DFT results

FeNi<sub>2</sub>Te<sub>4</sub> (space group C2/m, no. 12) by DFT-PBEsol (remark: without LO-TO splitting) -> highest zone-center phonon frequency 213 cm-1
germanium disulphide (space group I-42d, no. 122), under biaxial strain of +1.5% in the (001) plane by PET-OMat-S (machine-learned potential) (remark: without LO-TO splitting) -> highest zone-center phonon frequency 383 cm-1
AuSn<sub>2</sub> (space group R-3m, no. 166), under +2.25% shear between [11-20] and [0001] by PET-OMat-S (machine-learned potential) (remark: doubtful: this method may have relaxed the cell to another structure than the given one; without LO-TO splitting) -> highest zone-center phonon frequency 96 cm-1
CoBi (space group P6<sub>3</sub>/mmc, no. 194), cell parameters taken from CoSb by DFT-PBEsol (remark: without LO-TO splitting) -> highest zone-center phonon frequency 290 cm-1
Ca<sub>3</sub>Ag<sub>2</sub>Ga (space group P4/mmm, no. 123) by DFT-PBEsol (remark: without LO-TO splitting) -> highest zone-center phonon frequency 179 cm-1
InGa<sub>3</sub>P<sub>3</sub>As (space group R3m, no. 160), under biaxial strain of -1.5% in the (0001) plane by DFT-r2SCAN (remark: without LO-TO splitting) -> highest zone-center phonon frequency 375 cm-1
Hf<sub>2</sub>Sn (space group Cmmm, no. 65) by SevenNet-0 (machine-learned potential) (remark: without LO-TO splitting) -> highest zone-center phonon frequency 127 cm-1
dhcp Pd (space group P63/mmc), +0.8% uniaxial strain along [11-20] by HSE12s (remark: without LO-TO splitting) -> highest zone-center phonon frequency 223 cm-1